Calculated properties

r2SCAN+rVV10 run on C₁₆H₁₄BrNO₂S₂ in P1̄, no. 2 finished: formation energy per atom = -0.04 eV/atom
r2SCAN meta-GGA run on Li₂TaNbS₄ in P6̄m2, no. 187 finished: r2SCAN E_g w/o SOC = 0.79 eV
r2SCAN meta-GGA run on CsPuSbO₆ in Imma, no. 74 finished: formation energy per atom = -2.16 eV/atom
r2SCAN meta-GGA run on Ca₂Pd₄ZnSb₃ in P4̄m2, no. 115 finished: principal EFG component V_zz at the Ca site = 0.58 ×10²¹ V/m², calcium electric field gradient (EFG) asymmetry parameter = 0.33, abs(C_Q) for Ca = 0.569 MHz, Ca NQR frequency ν_NQR (highest line) = 0.120 MHz, principal EFG component V_zz at the Zn site = 2.25 ×10²¹ V/m², zinc electric field gradient (EFG) asymmetry parameter = 0.00
r2SCAN meta-GGA run on Ag4Cl3F2 in C2/c finished: formation energy per atom = -0.83 eV/atom
r2SCAN meta-GGA run on Li₇PuO₆ in R3, no. 146 finished: electron DOS mass m_de = 22 m_0, effective density of states at the conduction band edge at 300 K = 2.6e+21 cm⁻³, ΔE to next CB (same spin) = 0.41 eV, separation between the spin-up and spin-down conduction band minima = 0.41 eV, hole effective mass = 13 m_0, m*_DOS,h = 11 m_0
r2SCAN+rVV10 shifted to the HSE06 gap run on C15H10F6S2 in P-1 finished: refractive index at 589 nm at 30° to the c axis = 1.66, n (λ = 589 nm, E at 8° to a) = 1.83, refractive index at 589 nm for light polarized at 21° to b = 1.89
r2SCAN meta-GGA run on MgPd6Au in P4/mmm finished: G = 46.1 GPa, modulus of elasticity = 126 GPa, Poisson's ratio σ = 0.37, mass density = 11.6 g/cm^3, K = 161 GPa, elastic anisotropy (universal index) = 1.5
HSE06 hybrid DFT run on C₈H₅N₅ in P1̄, no. 2 finished: computed E_g^dir = 4.38 eV, computed band gap with SOC = 4.36 eV
r2SCAN meta-GGA run on Ra₂LuRuO₆ in Fm3̄m, no. 225 finished: avg. Bader charge (Ra) = 1.62 e, avg. Bader charge (Lu) = 2.17 e, avg. Bader charge (Ru) = 2.10 e, avg. Bader charge (O) = -1.25 e
r2SCAN meta-GGA run on VFe₁₄Co in Cmmm, no. 65 finished: V 3d contribution to N(E_F) in states per eV per V atom = 0.28, Fe 3d contribution to N(E_F) in states per eV per Fe atom = 0.51, Co 3d contribution to N(E_F) in states per eV per Co atom = 0.20
r2SCAN meta-GGA run on Sc₁₄ZrIn in Amm2, no. 38 finished: formation energy per atom = -0.02 eV/atom
r2SCAN+U run on BaScPuO₆ in P3̄1c, no. 163 finished: μ_0M_s = 0.078 T
r2SCAN meta-GGA run on sillenite-type Bi₁₂TiO₂₀ finished: principal EFG component V_zz at the Bi site = -63.0 ×10²¹ V/m², bismuth electric field gradient (EFG) asymmetry parameter = 0.17, abs(C_Q) for Bi = 643 MHz, Bi NQR frequency ν_NQR (highest line) = 107 MHz, principal EFG component V_zz at the Ti site = 0.00 ×10²¹ V/m²
r2SCAN meta-GGA run on K₃NS₂O₆·H₂O in P1̄, no. 2 finished: effective mass of electrons (18° from the normal to the a–c plane) = 0.53 m_0, electron effective mass m_e* at 23° from a = 0.54 m_0, electron effective mass m_e* at 21° to [111̄] = 0.57 m_0
r2SCAN+rVV10 run on NbBS in R3̄m, no. 166 finished: 400–700 nm absorption cross section per volume of a sphere in water in the small-particle limit = 11 μm²/μm³, 700–1350 nm absorption cross section per volume of a sphere in water in the small-particle limit = 6.4 μm²/μm³
r2SCAN meta-GGA run on Sr₄MgIn in P4/mmm, no. 123 finished: Sr 4d contribution to N(E_F) in states per eV per Sr atom = 0.54, In 5s contribution to N(E_F) in states per eV per In atom = 0.040, In 5p contribution to N(E_F) in states per eV per In atom = 0.54
r2SCAN+rVV10 run on TlOBr in Pmmn finished: m*_DOS,h = 4.9 m_0, effective valence band density of states (300 K) = 2.7e+20 cm⁻³, VB1–VB2 splitting = 0.00 eV
r2SCAN meta-GGA run on ZrCrAl6 in P4/mmm finished: principal EFG component V_zz at the Zr site = -2.78 ×10²¹ V/m², zirconium electric field gradient (EFG) asymmetry parameter = 0.00, abs(C_Q) for Zr = 11.8 MHz, Zr NQR frequency ν_NQR (highest line) = 3.54 MHz, principal EFG component V_zz at the Cr site = -2.38 ×10²¹ V/m², chromium electric field gradient (EFG) asymmetry parameter = 0.00
r2SCAN meta-GGA run on LaAgAuIn in F-43m finished: reflectance dip wavelength = 450 nm, R at the reflectance dip = 31 %
r2SCAN+U run on Sr₂CoFeO₆ in I4/mmm, no. 139 finished: CIE 1976 lightness = 67, colour parameter a* = -1, color parameter b* = 0.00, chroma in the CIE L*a*b* colour space = 1
HSE06 hybrid DFT run on LaSnF₅ in C2/c, no. 15 finished: computed E_g^dir = 5.20 eV, computed band gap with SOC = 5.12 eV, computed smallest same-k valence-to-conduction gap with SOC = 5.18 eV
r2SCAN meta-GGA run on Y₃Ru₂Rh in P4/mmm, no. 123 finished: formation energy per atom = -0.50 eV/atom
r2SCAN meta-GGA run on Mg₂Au₆Sn in C2/m, no. 12 (remark: elastically unstable) finished: mass density = 13.6 g/cm^3
r2SCAN meta-GGA run on La₂RhB₁₀ in Pbam, no. 55 finished: principal EFG component V_zz at the La site = 5.44 ×10²¹ V/m², lanthanum electric field gradient (EFG) asymmetry parameter = 0.12, abs(C_Q) for La = 27.1 MHz, La NQR frequency ν_NQR (highest line) = 5.80 MHz, principal EFG component V_zz at the Rh site = -1.61 ×10²¹ V/m², rhodium electric field gradient (EFG) asymmetry parameter = 0.44
r2SCAN meta-GGA run on Ti₆Al₂C in Fm3̄m, no. 225 finished: CIE 1976 lightness = 76, colour parameter a* = 1, color parameter b* = -7, chroma in the CIE L*a*b* colour space = 7
r2SCAN + SOC run on Ba6PoO8 in Fm-3m finished: valence-band spin splitting Δ_v = 0.00 meV, valence-band linear Rashba/Dresselhaus spin-splitting coefficient = 0.00 eV Å, spin-splitting energy ΔE (CB) = 0.00 meV, conduction-band spin-splitting coefficient α = 0.00 eV Å
r2SCAN meta-GGA run on Y₂AlS in Cmcm, no. 63 finished: d_NN(Al–Al) = 2.65 Å, d_NN(Y–S) = 2.71 Å
r2SCAN meta-GGA run on Mg₃Zr in Pm3̄m, no. 221 finished: mean atomic volume = 22.1 Å³/atom
r2SCAN meta-GGA run on Ti₃WNi₂ in P4/mmm, no. 123 finished: avg. Bader charge (Ti) = 1.26 e, avg. Bader charge (W) = -1.29 e, avg. Bader charge (Ni) = -1.25 e
r2SCAN+U+rVV10 run on Cs3CoBr5 in I4/mcm finished: energy above the convex hull = 0.0 meV atom⁻¹, mass density = 4.19 g/cm^3
r2SCAN + SOC run on CsAuPo in Pmma, no. 51 finished: valence-band spin splitting Δ_v = 0.00 meV, valence-band linear Rashba/Dresselhaus spin-splitting coefficient = 0.00 eV Å, spin-splitting energy ΔE (CB) = 0.00 meV, conduction-band spin-splitting coefficient α = 0.00 eV Å